Computed values

| Compound | Symmetry | Theory | Remark | Highest Γ-point phonon frequency [cm-1] |
|---|---|---|---|---|
| MgTiN2 | Pnma | DFT (PBEsol) | without LO-TO splitting | 739 |